First-principles data

## Cd2OSe (I-42d), (110) surface, 5.9 Å film
LDA results
electron affinity (EA): 4.7 eV

## Bi2Se2Te, S_Se center (3-fold site) in a sheet, doped with 12.5% sulfur
HSE06 results
remark: doubtful
electron affinity (EA): 4.4 eV

## RbLi2BiCl6 (R-3), (11-20) surface, 9.9 Å film
r²SCAN results
electron affinity (EA): 3.6 eV

## TeSe2, sheet
HSE06 results
electron affinity (EA): 5.1 eV

## ordered In0.6Ga0.4As0.8Sb0.2 (Cm), (010) facet, 6.4 Å thick layer
vdW-DF3-opt2 results
electron affinity (EA): 4.7 eV

## KCrSeTe (R3m), (11-20) facet, 7.9 Å thick layer
r²SCAN results
electron affinity (EA): 3.6 eV

## ordered Hg0.2Zn0.8S0.6Se0.4 (Imm2), (100) facet, 3.9 Å thick layer
HSE06 results
electron affinity (EA): 3.4 eV

## Rb2TeAt6 (I4/m), (101) facet, 20.2 Å thick layer
HSEsol results
electron affinity (EA): 4.2 eV

## Sr3MnN3 (strontium manganese nitride) (P63/m), (0001) facet, 10.4 Å thick layer
HSE06 results
remark: doubtful
electron affinity (EA): 2.6 eV

## HfSn2S3Se3, two-dimensional crystal
PBEsol results
electron affinity (EA): 5.5 eV

## Sn3S3Se2Te (Cm), two-dimensional crystal, layer count 2
HSE06+D3 results
remark: doubtful
electron affinity (EA): 5.7 eV

## SrMoO4 (strontium molybdenum oxide) (P21/c), (001) facet, 7.0 Å thick layer
r²SCAN results
electron affinity (EA): 3.2 eV

## Ba2SrSb2 (barium strontium antimonide) (P-3m1), (10-10) facet, 9.9 Å thick layer
TASK results
electron affinity (EA): 1.9 eV

## BaPtTeO6 (P312), (11-20) facet, 10.5 Å thick layer
LDA results
remark: doubtful: the cells may differ in a second way, such as a distortion that only some of them made, so their differences needn't come from the stated change
electron affinity (EA): 5.1 eV

## InAl4P5 (I-4), (100) surface, 17.5 Å film
AM05 results
electron affinity (EA): 4.2 eV

## CaSnO3 (calcium tin oxide), (110) surface slab, around 12 Å in thickness, indices relative to the ordered structure's axes, outermost Ca exchanged for Ba
HSE06 results
remark: doubtful: the cells may differ in a second way, such as a distortion that only some of them made, so their differences needn't come from the stated change
electron affinity (EA): 1.9 eV

## CaHfS3 (Pnma), (100) surface, 7.0 Å film
HSEsol results
electron affinity (EA): 3.7 eV

## SrRuNiO6 (strontium ruthenium nickel oxide) (P312), (11-20) facet, 7.5 Å thick layer
r²SCAN results
remark: doubtful
electron affinity (EA): 5.9 eV

## Na2PtS2 (sodium platinum sulfide) (Immm), (010) facet, 13.2 Å thick layer
LDA results
electron affinity (EA): 4.4 eV

## CuAsO2, neutral O vacancy in a sheet, 32-atom cell
PBEsol results
remark: doubtful
electron affinity (EA): 2.8 eV

## CaAg2S2 (calcium silver sulfide) (P-3m1), (11-20) facet, 8.3 Å thick layer
LDA+SOC results
electron affinity (EA): 3.9 eV

## ordered CuIn0.5Al0.5Te2 (I-4), (100) facet, 15.2 Å thick layer
HSE06 results
electron affinity (EA): 3.5 eV

## barytocalcite Ba0.5Ca0.5CO3, (010) facet, 5.2 Å thick layer
PBEsol results
electron affinity (EA): 2.2 eV

## ordered Cd0.25Zn0.75S0.5Se0.5 (Cm), (010) facet, 4.0 Å thick layer
r²SCAN results
electron affinity (EA): 3.3 eV